First-principles data

* niobium digermanide (Fddd): r2SCAN density 8.08 g/cm³, energy above competing phases 38 meV/atom, cohesive energy 5.02 eV/atom, states at Fermi level 0.34 per eV per atom [experiment: NbGe2 (CrSi2 type, P6222): density 8.2 g/cm³ (x-ray density)]
* PtMgI6 (P-31m): optB86b-vdW density 5.60 g/cm³, energy above competing phases 30 meV/atom
* In2SbO5 (Cmcm): r2SCAN density 6.12 g/cm³, cohesive energy 4.28 eV/atom, states at Fermi level 0.092 per eV per atom
* CdK3AsSe (Pmc21): r2SCAN density 3.38 g/cm³, cohesive energy 2.36 eV/atom
* Bi2Tl2TeSe3 (R3m): r2SCAN density 7.85 g/cm³, energy above competing phases 5 meV/atom, cohesive energy 2.79 eV/atom
* KNaB2H8 (R-3m): r2SCAN+rVV10 density 1.24 g/cm³, energy above competing phases 11 meV/atom, cohesive energy 3.19 eV/atom
* KTe3 (Cmcm): PBE density 4.51 g/cm³, energy above competing phases 68 meV/atom, cohesive energy 2.42 eV/atom, states at Fermi level 0.46 per eV per atom
* α-magnesium bismuthide (P-3m1): r2SCAN density 5.84 g/cm³, energy above competing phases 7 meV/atom, cohesive energy 2.26 eV/atom [experiment: density 5.945 g/cm³ (298 K)]
* ZrInS2 (R3m): r2SCAN density 4.78 g/cm³, energy above competing phases 45 meV/atom, cohesive energy 4.80 eV/atom, states at Fermi level 0.49 per eV per atom
* Ga2BaSiS6 (P1): r2SCAN+rVV10 density 3.64 g/cm³, energy above competing phases -29 meV/atom, cohesive energy 4.40 eV/atom [experiment: Ga2BaSiS6 (trigonal, R3): density 3.622 g/cm³ (calculated from lattice parameters, X-ray)]
* lithium gallium sulfide (I-42d): r2SCAN density 2.93 g/cm³, energy above competing phases -103 meV/atom, cohesive energy 3.77 eV/atom [experiment: LiGaS2 (Pna21): density 2.94 g/cm³ (calculated X-ray density)]
* Sb3AsO6 (P-1): r2SCAN+rVV10 density 5.37 g/cm³, cohesive energy 4.25 eV/atom
* Ni2CeKAs2 (P-3m1): r2SCAN density 5.79 g/cm³, energy above competing phases 39 meV/atom, cohesive energy 4.08 eV/atom, states at Fermi level 0.45 per eV per atom
* LuTl (Pm-3m): r2SCAN density 12.33 g/cm³, energy above competing phases 30 meV/atom, cohesive energy 3.51 eV/atom, states at Fermi level 0.72 per eV per atom
* KSc2F7 (Cmmm): r2SCAN density 3.12 g/cm³, energy above competing phases -23 meV/atom, cohesive energy 5.57 eV/atom
* NiPS4 (P-1): r2SCAN density 2.93 g/cm³, energy above competing phases 50 meV/atom, cohesive energy 3.61 eV/atom
* HgPbBr3 (C2/m): optB86b-vdW density 6.26 g/cm³, energy above competing phases 80 meV/atom
* yttrium metaborate (C2/c): r2SCAN+rVV10 density 3.81 g/cm³, energy above competing phases 4 meV/atom, cohesive energy 7.01 eV/atom
* NH3F (R-3m): optB86b-vdW density 1.47 g/cm³, energy above competing phases 117 meV/atom
* OsVSb (F-43m): r2SCAN density 10.92 g/cm³, cohesive energy 5.29 eV/atom
* AgTlTe (Pnma): PBEsol density 9.08 g/cm³
* HgLu2O2Cl4 (P-3m1): r2SCAN density 6.26 g/cm³, energy above competing phases 22 meV/atom, cohesive energy 4.72 eV/atom
* Fe2LiSi (Pmmn): r2SCAN density 5.21 g/cm³, cohesive energy 4.00 eV/atom, states at Fermi level 0.426 per eV per atom
* Mg2ScCSb (P4/mmm): LAK density 4.23 g/cm³, states at Fermi level 0.10 per eV per atom